Simulation summary

crystal, case, method, remark, result
amorphous Si3N4 with 4.3 NH2 and 4.3 NH per nm², "reaction Mo(PhEt)2 → Mo(PhEt)* + PhEt (Mo(PhEt)2 = bis(ethylbenzene)molybdenum) at a full inhibitor layer of acetic acid (bound by AcOH + NH2* → C2H3O2* + NH3; 4.3 per nm²), less one molecule per cell,, 1.16 nm² cell", optB88-vdW//r2SCAN+rVV10, "not checked against measurements; from a constrained structure, not a true saddle; its edge-sharing tetrahedra may be unusually reactive; one patch of a glass that a learned potential made; the slab has a lower form; the true top may be higher", "apparent barrier (transition state vs. separated reactants) 0.62 eV; E_TS − E_IS, with the adsorbed state as initial state (IS) 1.95 eV; transition-state destabilization by the inhibitor (positive if raised), inhibited minus uninhibited surface at their respective best sites 0.11 eV"
amorphous SiO₂ with 4.1 OH per 100 Å² of surface, "reaction O-[C5H13O2Si]* + Mo(NtBu)2(NMe2)2 → O-Mo(NtBu)2(NMe2)* + [C5H13O2Si]NMe2 (Mo(NtBu)2(NMe2)2 = bis(tert-butylimido)bis(dimethylamido)molybdenum) at a full inhibitor layer of trimethoxy(propyl)silane (bound by Si(nPr)(OMe)3 + H* → SiC5H13O2* + CH4O; 2.8 per nm²), less one molecule per cell,, in-plane cell area 1.45 nm²", ωB97M-V//r2SCAN+rVV10, not checked against measurements; an unconfirmed saddle; one patch of a glass that a learned potential made; the slab has a lower form, "apparent barrier (transition state vs. separated reactants) 1.01 eV; E_TS − E_IS, with the adsorbed state as initial state (IS) 2.10 eV"
bare Ru(0001), "reaction Ru(tmm)(CO)3 → Ru(tmm)(CO)3* (between the inhibitors; Ru(tmm)(CO)3 = tricarbonyl(trimethylenemethane)ruthenium) at a full inhibitor layer of thiophene (bound by thiophene → C4H4S*; 2.5 per nm²), less one molecule per cell,, 1.57 nm² cell", rev-vdW-DF2//r2SCAN+rVV10, not checked against measurements; the top may be a constrained point on the way into the layer, "apparent barrier (transition state vs. separated reactants) -0.28 eV; E_TS − E_IS, with the adsorbed state as initial state (IS) 0.39 eV"
amorphous Ta₂O₅ with 4.7 OH per 100 Å² of surface, "reaction O-[C3H9Si]* + HfCl4 → O-HfCl3* + [C3H9Si]Cl at a full inhibitor layer of (dimethylamino)trimethylsilane (bound by SiMe3(NMe2) + H* → SiC3H9* + C2H7N; 3.9 per nm²), less one molecule per cell,, in-plane cell area 1.27 nm²", r2SCAN+rVV10, not checked against measurements; one patch of a glass that a learned potential made; the slab has a lower form, "apparent barrier (transition state vs. separated reactants) 1.15 eV; E_TS − E_IS, with the adsorbed state as initial state (IS) 2.02 eV; energy of the adsorbed products relative to the separated reactants 0.27 eV; ΔE_rxn (separated reactants → separated products) -0.08 eV"
amorphous HfO₂ with 6.7 OH per 100 Å² of surface, "reaction O-H* + HfCp(NMe2)3 → O-Hf(C5H5)(NMe2)2* + HNMe2 (HfCp(NMe2)3 = (cyclopentadienyl)tris(dimethylamido)hafnium) at a full inhibitor layer of benzenethiol (bound by PhSH + OH* → C6H5S* + H2O; 4.2 per nm²), less one molecule per cell,, in-plane cell area 1.19 nm²", optB88-vdW//r2SCAN+rVV10, "not checked against measurements; a surface atom is drawn up, over an unknown barrier; from a constrained structure, not a true saddle; one patch of a glass that a learned potential made; the true top may be higher", "apparent barrier (transition state vs. separated reactants) -0.20 eV; E_TS − E_IS, with the adsorbed state as initial state (IS) 0.97 eV; transition-state destabilization by the inhibitor (positive if raised), inhibited minus uninhibited surface at their respective best sites 1.53 eV"
bare TiN(100), "reaction Mo(PhEt)2 → Mo(PhEt)* + PhEt* (Mo(PhEt)2 = bis(ethylbenzene)molybdenum) at a full inhibitor layer of acetylacetone (enol) (bound by Hacac → C5H7O2* + ½ H2; 3.4 per nm²), 1.78 nm² cell", optB88-vdW//r2SCAN+rVV10, "not checked against measurements; a surface atom is drawn up, over an unknown barrier; from a constrained structure, not a true saddle", "apparent barrier (transition state vs. separated reactants) 7.08 eV; E_TS − E_IS, with the adsorbed state as initial state (IS) 7.96 eV; transition-state destabilization by the inhibitor (positive if raised), inhibited minus uninhibited surface at their respective best sites 7.24 eV"
bare tungsten(110), "reaction [C2H5O]* + Ru(EtCp)2 → EtCp* + [C2H5O]Ru(EtCp) (Ru(EtCp)2 = bis(ethylcyclopentadienyl)ruthenium) at a full inhibitor layer of ethanol (bound by EtOH → C2H5O* + ½ H2; 6.7 per nm²), in-plane cell area 1.48 nm²", rev-vdW-DF2//r2SCAN+rVV10, "not checked against measurements; an inhibitor lifts off the surface, over an unknown barrier; from a constrained structure, not a true saddle", "apparent barrier (transition state vs. separated reactants) 4.87 eV; E_TS − E_IS, with the adsorbed state as initial state (IS) 5.45 eV"
bare molybdenum(110), "reaction Hf(NMe2)4 → Hf(NMe2)3* + NMe2* (Hf(NMe2)4 = tetrakis(dimethylamido)hafnium) at a full inhibitor layer of butanal (bound by butanal → C4H7O* + ½ H2; 5.9 per nm²), in-plane cell area 1.54 nm²", r2SCAN+rVV10, "not checked against measurements; from a constrained structure, not a true saddle", "apparent barrier (transition state vs. separated reactants) 5.09 eV; E_TS − E_IS, with the adsorbed state as initial state (IS) 5.70 eV; transition-state destabilization by the inhibitor (positive if raised), inhibited minus uninhibited surface at their respective best sites 8.29 eV"
amorphous TiO₂ network, "reaction Ti-O + H2 → Ti-H + H-O of one molecule with one Ti-O bond, local geometry of one bond selected for a low transition state: length 1.87 Å, Ti–O–Ti angles involving it 101° and 124°, 5 O nearest neighbours at the attacked Ti, 3 Ti at the leaving O", PBE0-D3(BJ) on r2SCAN+rVV10 geometries, "barely checked against measurements; a learned potential made the glass; other bonds change too; probably about 0.2 eV too low, to judge by coupled cluster on molecules; the search is unsure in glasses with a metal; reducing the cations instead may be far more favourable; the attacked bond doesn't fully break", energy of the transition state with respect to the separated reactants (free molecule and glass) 1.09 eV
amorphous Al₂O₃ with 7.2 OH per 100 Å² of surface, "reaction [C4H10N]* + MoO2Cl2 → Cl* + [C4H10N]MoO2Cl at a full inhibitor layer of butylamine (bound by BuNH2 + OH* → C4H10N* + H2O; 3.6 per nm²), in-plane cell area 1.11 nm²", ωB97M-V//r2SCAN+rVV10, "not checked against measurements; from a constrained structure, not a true saddle; one patch of a glass that a learned potential made; the slab has a lower form", "apparent barrier (transition state vs. separated reactants) 0.43 eV; E_TS − E_IS, with the adsorbed state as initial state (IS) 1.45 eV"
bare copper(111), "reaction HfCl4 → HfCl3* + Cl* at a full inhibitor layer of ethanethiol (bound by EtSH → C2H5S* + ½ H2; 6.1 per nm²), in-plane cell area 1.48 nm²", optB88-vdW//r2SCAN+rVV10, "not checked against measurements; from a constrained structure, not a true saddle; includes a rearrangement of the surface; the inhibitors move aside, over an unknown barrier", "apparent barrier (transition state vs. separated reactants) 0.40 eV; E_TS − E_IS, with the adsorbed state as initial state (IS) 0.82 eV; transition-state destabilization by the inhibitor (positive if raised), inhibited minus uninhibited surface at their respective best sites 1.10 eV"
hydroxylated m-ZrO₂(-111) slab carrying 4.5 bridging OH per nm², "reaction O-H* + MoCl5 → O-MoCl4* + HCl at a full inhibitor layer of aniline (bound by aniline + OH* → C6H6N* + H2O; 2.3 per nm²), in-plane cell area 1.33 nm²", r2SCAN+rVV10, "not checked against measurements; from a constrained structure, not a true saddle", "apparent barrier (transition state vs. separated reactants) -0.83 eV; E_TS − E_IS, with the adsorbed state as initial state (IS) 1.31 eV; transition-state destabilization by the inhibitor (positive if raised), inhibited minus uninhibited surface at their respective best sites 1.26 eV"